Simulation summary

Q: What does HSE give for the copper–carbon complex (Cuᵢ–C_{O}) in alpha-quartz SiO₂ (P3₂21, no. 154) (charge +1, spin 1, about C1 symmetry, nucleus: O with 2 Si at 1.61 to 1.62 Å, 2.7 Å from the atom with the most spin) (remark: the ground state is unsure)?
A: The p-projected spin magnetization within the atom's PAW sphere is 0.024 electrons.

Q: What does LAK on r2SCAN geometries give for an O atom (bonded to 3 In and 1 Ga; 3.47 Å from the defect) at interstitial H (charge +1; as a hydroxyl; nearest metals Ga at 2.5 Å, In at 2.7 Å, Ga at 2.9 Å, Ga at 3.2 Å and In at 3.2 Å) in amorphous In-Ga-O with In:Ga = 3:1 (remark: such values missed their lab check; a learned potential made the glass; the sign means little, as η is near 1)?
A: The nuclear quadrupole coupling constant C_Q of ¹⁷O is -2.16 MHz.

Task: estimate the LAK result for an amorphous Al₂O₃ film with TiN(001) top and bottom electrodes (interface ID: 1) (remark: one small model of the interface; the same calculation in HSE06 failed its lab check on electron barriers).
Answer: p-type Schottky barrier height (Fermi level to oxide VBM) 4.20 eV

Task: estimate the r²SCAN result for ruthenium diffusion via vacancies in NbC (Fm-3m, no. 225) (substitutional on the Nb site, paired with a Nb vacancy, chemical potentials limited by the elemental phases or spontaneous vacancy formation, competing compounds neglected) (remark: this method missed its lab check; diffusion in real samples may be far faster).
Answer: Ea for diffusion, equilibrium cv, Nb-rich 7.14 eV and Ea for diffusion, equilibrium cv, C-rich 7.08 eV

Task: estimate the r²SCAN result for the bcc W(110) / D023 Al3Zr(114) junction (listed from the bottom up, matched at 16:2 surface cells, strained by up to 1.6%, each crystal's close-packed rows turned from the last one's by 15°) (remark: an idealized interface).
Answer: interlayer distance, lower W to upper Al₃Zr 2.22 Å, minimum W–Al distance across the lower W/upper Al₃Zr interface 2.57 Å and minimum W–Zr distance across the lower W/upper Al₃Zr interface 2.86 Å

Task: estimate the HSE result for tetragonal (P42/nmc) Hf0.5Zr0.5O2 with Gd on 12.5% of the cation sites, Ce on 6.25% of the cation sites and compensating vacancies on 3.12% of the O sites (stress-free, one quasi-random Hf13Zr13Gd4Ce2O62 cell) (remark: the same calculation in r2SCAN+rVV10 missed its lab check; the tetragonal cell is distorted, and is tetragonal only on average; nearer to cubic than to tetragonal).
Answer: mean static relative permittivity at constant strain 28.1, lowest principal static κ at fixed strain 26.3, intermediate principal static κ at fixed strain 28.1 and greatest principal value of the static relative permittivity tensor at zero strain change 29.8

Q: What does r2SCAN+rVV10 give for the reaction Si-CH3 + H2O → Si-OH + CH4 of one molecule with one Si-CH3 bond in a-SiC:H with 42 at.% H (modeled as Si₄₀C₄₄H₆₀) (at one 1.88 Å bond picked as typical, with the attacked Si bonded to 4 C, and the leaving C to 3 H and 1 Si at angles of 106°, 108° and 120° to the bond, before the molecule comes) (remark: the glass is a bond-switching model)?
A: The partial charge of the attacked silicon from Bader analysis is 2.78 e and the Bader effective charge of the departing C atom is -0.73 e.

Task: estimate the PBEsol (partly with r2SCAN force constants) + T-matrix and Boltzmann transport result for interstitial F in cubic BAs (F-43m) (charge -1, no free-carrier scattering, 1e20 defects/cm³) (remark: the same calculation in r2SCAN missed its lab check on dopants that give free carriers).
Answer: phonon thermal conductivity at room temperature including only the defect's force-constant perturbation and not its mass 319 W/(m·K)

Q: What does r2SCAN+rVV10//rev-vdW-DF2 give for the cyclo-CH(CH₂CH₃)CH₂CH₂CH₂CH₂CH₂ adsorption structure on Mo(111) (remark: the same calculation in rev-vdW-DF2 missed its lab check on binding energies)?
A: The G_ads (harmonic), 10 Pa, 200 °C is 0.27 eV, the G_ads (harmonic), 10 Pa, 300 °C is 0.52 eV and the G_ads (harmonic), 10 Pa, 400 °C is 0.77 eV.

Task: estimate the ωB97M-V//ωB97X-D3(BJ) result for gaseous GeMe3(SiCl3) (name: trimethyl(trichlorosilyl)germane) (remark: not checked against measurements).
Answer: IE_v 9.63 eV, adiabatic IP 8.80 eV, adiabatic electron affinity (EA_a) 0.46 eV and anion VDE 2.58 eV

Q: What does HSE06 on r2SCAN+rVV10 geometries give for aluminum replacing hafnium paired with a vacancy of oxygen at the 180-degree domain wall on (100) in polar orthorhombic (Pca21) Hf₀.₅Zr₀.₅O₂ (tetragonal displacement pattern kept, polar layers unshifted, cations ordered on alternate (001) planes, +1 charge state, defect at (x, y, z) = (0, 0, 0) and (0.25, -0.25, 0.25) of the nonpolar parent cell, 3-fold O site, areal defect density 1/(51 Å²) on the wall, which moves with no O leaving its cation tetrahedron) (remark: not checked against measurements; depends on the cell's width)?
A: The total barrier to moving the same area of domain wall with no defect present is 0.297 eV.

Q: What does r²SCAN give for Sb on Al's site in NiAl (Pm-3m)?
A: The defect relaxation volume (216-site supercell) is 8.0 Å^3, the nearest defect atom–Ni distance is 2.54 Å and the QTAIM charge of the Sb defect atom is -0.20 e.

Task: estimate the PBEsol on HSE06 geometries result for a vacancy on the hafnium sublattice (V_{Hf}) in ordered Hf₀.₅Zr₀.₅O₂ (Pc, no. 7) (polar orthorhombic phase, alternating Hf/Zr (001) layers, charge state -3, S = 1/2, approximately C1 symmetry) (remark: this charge is never the stable one).
Answer: total spin population on the Hf atoms -0.01 electrons, total spin population on the O atoms 1.01 electrons and total spin population on the Zr atoms 0.00 electrons

Q: What does r²SCAN give for an O atom (bonded to 2 In, 1 Ga and 1 Zn; to 2 In and 1 Ga without the defect; 3.35 Å from the defect) at interstitial H (charge +1; as a hydroxyl; nearest metals Zn at 2.4 Å, Zn at 2.5 Å, In at 2.7 Å, Ga at 2.7 Å and Zn at 2.8 Å) in InGaZnO₄ quenched into the amorphous state at 3 K ps⁻¹ (remark: not checked against measurements; a learned potential made the glass; includes a lasting rearrangement of the glass; without the cell's charged background, about 0.2 eV higher per unit of positive charge; with the core hole its sign may differ)?
A: The initial-state O 1s core-level binding energy shift relative to the O average in the defect-free film is 0.15 eV and the initial-state O 1s core-level shift (CLS) from the same atom's binding energy in the pristine structure is 0.29 eV.

Q: What does rev-vdW-DF2//r2SCAN+rVV10 give for the reaction Mo(CO)6 → Mo(CO)5* + CO at a full inhibitor layer of butanoic acid (bound by nPrCOOH + NH2* → C4H7O2* + NH3; 4.3 per nm²), less one molecule per cell, on NH₂/NH-terminated amorphous Si₃N₄ (4.3 NH₂/nm², 4.3 NH/nm²) (surface cell area 1.16 nm²) (remark: not checked against measurements; its edge-sharing tetrahedra may be unusually reactive; one patch of a glass that a learned potential made; the slab has a lower form)?
A: The energy change of reaction from isolated reactants to adsorbed products is 1.15 eV.

Task: estimate the BEEF-vdW on rescaled rev-vdW-DF2 geometries result for Si in place of one Ru atom in the top plane of the Ru(10-11) surface (remark: the same calculation in rev-vdW-DF2 missed its lab check on pure metals).
Answer: E_sub (Si replacing Ru, solid Si and Ru as references) -1.70 eV and ΔE_seg (this site minus the equivalent site at 4.4 Å depth) -1.27 eV